Computed values

We ran r2SCAN+SOC on Zr incorporated on the Sr sublattice in tetragonal Sr$_{2}$CaInN (P4/mmm) (1-in-16 replacement) and found that its D(E) averaged from about 0.4 eV below to about 0.4 eV above E$_{F}$ is 0.685 states/eV per atom. We ran SOGGA on a neutral Ga-on-Sb antisite defect in rhombohedral GaGeSb (R$\bar{3}$m) (24-atom simulation cell) and found that its D(E) averaged from about 0.4 eV below to about 0.4 eV above E$_{F}$ is 0.226 states/eV per atom. When Ag incorporated on the Rh sublattice in cubic ScHfIrRh (F$\bar{4}$3m) (1-in-8 replacement) is calculated with HSEsol, the D(E) averaged from about 0.4 eV below to about 0.4 eV above E$_{F}$ is 0.464 states/eV per atom. When Nb incorporated on the Ir sublattice in L10 VIr (1-in-16 replacement) is calculated with HSE, the D(E) averaged from about 0.4 eV below to about 0.4 eV above E$_{F}$ is 0.528 states/eV per atom. When As incorporated on the Si sublattice in trigonal La$_{3}$FeAl$_{3}$Si$_{2}$ (P31m) (1-in-6 replacement) is calculated with HSE, the D(E) averaged from about 0.4 eV below to about 0.4 eV above E$_{F}$ is 0.319 states/eV per atom. When a neutral Hf-on-Ga antisite defect (12-fold site) in trigonal Hf$_{3}$Co$_{2}$Ga$_{4}$ (P3) (27-atom simulation cell) is calculated with HSE, the D(E) averaged from about 0.4 eV below to about 0.4 eV above E$_{F}$ is 0.327 states/eV per atom. We ran HSE on tetragonal Ca$_{3}$YIn$_{12}$ (P4/mmm) (remark: doubtful) and found that its D(E) averaged from about 0.4 eV below to about 0.4 eV above E$_{F}$ is 0.411 states/eV per atom. When tetragonal Pd$_{6}$CuIn (P4/mmm) is calculated with HSE, the D(E) averaged from about 0.4 eV below to about 0.4 eV above E$_{F}$ is 0.593 states/eV per atom. When a neutral missing Se atom (site 3 of 3) in monoclinic Sc$_{6}$BSe$_{5}$ (C2/m) (36-atom simulation cell) is calculated with HSE, the D(E) averaged from about 0.4 eV below to about 0.4 eV above E$_{F}$ is 0.375 states/eV per atom. When a neutral missing Au atom in hexagonal Ta$_{4}$AuSiC$_{2}$ (P$\bar{6}$m2) (32-atom simulation cell) is calculated with SCAN, the D(E) averaged from about 0.4 eV below to about 0.4 eV above E$_{F}$ is 0.425 states/eV per atom. When CrSi2-type TaGe$_{2}$ is calculated with r2SCAN+SOC, the D(E) averaged from about 0.4 eV below to about 0.4 eV above E$_{F}$ is 0.298 states/eV per atom. When orthorhombic TaWAs$_{2}$ (Pmn2$_{1}$) is calculated with vdW-DF2, the D(E) averaged from about 0.4 eV below to about 0.4 eV above E$_{F}$ is 0.410 states/eV per atom. We ran r²SCAN on a neutral missing Rh atom in trigonal Rh$_{2}$Pt$_{7}$ (P$\bar{3}$1m) (27-atom simulation cell) and found that its D(E) averaged from about 0.4 eV below to about 0.4 eV above E$_{F}$ is 1.449 states/eV per atom. We ran HSE on monoclinic ZrTi$_{6}$Sn$_{4}$ (C2/m) and found that its D(E) averaged from about 0.4 eV below to about 0.4 eV above E$_{F}$ is 0.690 states/eV per atom. We ran r²SCAN on Bi incorporated on the Y sublattice in rhombohedral YZrHCl (R3m) (1-in-7 replacement) and found that its D(E) averaged from about 0.4 eV below to about 0.4 eV above E$_{F}$ is 0.520 states/eV per atom. When C incorporated on the N sublattice in orthorhombic RuN$_{2}$ (Pnnm) (6.25% C substitution) is calculated with GGA-PBEsol, the D(E) averaged from about 0.4 eV below to about 0.4 eV above E$_{F}$ is 0.477 states/eV per atom. We ran GGA-PBEsol on Mn incorporated on the Sb sublattice (site 3 of 3) in δ-Sb$_{2}$Te (1-in-24 replacement) and found that its D(E) averaged from about 0.4 eV below to about 0.4 eV above E$_{F}$ is 0.245 states/eV per atom, its spin polarization P close to the Fermi level is 15.23 %, its total magnetization of the cell is 4.356 μB and its maximum site-projected spin moment is 4.503 μB. When a neutral missing Al atom (5-fold site) in orthorhombic La$_{2}$Pd$_{4}$InAl$_{3}$ (C222) (30-atom simulation cell) is calculated with HSEsol, the D(E) averaged from about 0.4 eV below to about 0.4 eV above E$_{F}$ is 0.506 states/eV per atom. When trigonal ScNi$_{2}$P$_{2}$ (P$\bar{3}$m1) is calculated with r2SCAN+SOC, the D(E) averaged from about 0.4 eV below to about 0.4 eV above E$_{F}$ is 0.691 states/eV per atom. We ran HSE06+D3(BJ) on TiMoS3Te (P3m1) and found that its D(E) averaged from about 0.4 eV below to about 0.4 eV above E$_{F}$ is 0.236 states/eV per atom. When Ga incorporated on the B sublattice in tetragonal Mg$_{2}$Ir$_{5}$B$_{2}$Ge (P4/mbm) (1-in-8 replacement) is calculated with BEEF-vdW, the D(E) averaged from about 0.4 eV below to about 0.4 eV above E$_{F}$ is 0.199 states/eV per atom. When CoAl4 (I4/mmm) is calculated with DFT-LDA, the D(E) averaged from about 0.4 eV below to about 0.4 eV above E$_{F}$ is 0.448 states/eV per atom. When Pd incorporated on the Hf sublattice in hexagonal Hf$_{2}$S (P6$_{3}$/mmc) (2.08% Pd substitution) is calculated with rev-vdW-DF2, the D(E) averaged from about 0.4 eV below to about 0.4 eV above E$_{F}$ is 0.434 states/eV per atom. We ran r²SCAN on SrMg6Ge2 (P4/mmm) and found that its D(E) averaged from about 0.4 eV below to about 0.4 eV above E$_{F}$ is 0.305 states/eV per atom.